Computed values

Mg6PdIn3 (space group P2_1/m, no. 11) was studied in DFT (r2SCAN), where its mean atomic volume equals 21.0 Å^3/atom.
Within DFT (r2SCAN), the (311) facet of Sc6Ga2N (space group Fm-3m, no. 225) is found to have a specific surface energy of 1.45 J m-2.
Within r2SCAN+rVV10, a neutral missing Sb atom (v_Sb) in SbAs3Te6 (space group Cm, no. 8) (Sb-rich) is found to have an E_f of 1.59 eV.
The (130) facet of YCu4Ga (space group Cmmm, no. 65) was studied in DFT (r2SCAN), where its specific surface energy equals 1.57 J m-2.
LaFeSi2 (space group Cmcm) was studied in DFT (r2SCAN), where its ΔEf equals -0.58 eV per atom.
Within DFT (r2SCAN), the (310) facet of Ta3Ga2N (space group P4_132, no. 213) is found to have a vacuum work function of 4.16 eV.
ordered Fe3Sn0.9375Ge0.0625 (space group Fmm2, no. 42) was studied in DFT (r2SCAN), where its magnetization M equals 1.98 μB/atom.
Within DFT (r2SCAN), the (210) facet of CaPdCu (space group Pnma, no. 62) is found to have a vacuum work function of 3.38 eV.
Within hybrid DFT (HSE06), CuGa2AsTe2 (space group I-4m2) is found to have a computed min. direct gap of 0.87 eV and a computed Eg (with SOC) of 0.67 eV.
The (110) facet of Cu2HfSn (space group Fm-3m, no. 225) was studied in DFT (r2SCAN), where its specific surface energy equals 0.91 J m-2.
HfTa2C3 (space group P-3m1, no. 164) was studied in DFT-PBEsol, where its shear modulus equals 225 GPa and its Young modulus equals 544 GPa.
Zr replacing Mo (Zr_Mo) in Ba7Sr5Mo4N16 (space group P2_1, no. 4) was studied in r2SCAN, against HSE06's band edges, where its position of the defect's donor level below E_CBM equals 1.81 eV, its acceptor ionization energy ΔEA from the valence band edge equals 1.26 eV and its energy separation between the deepest defect level and the nearest band edge equals 1.26 eV.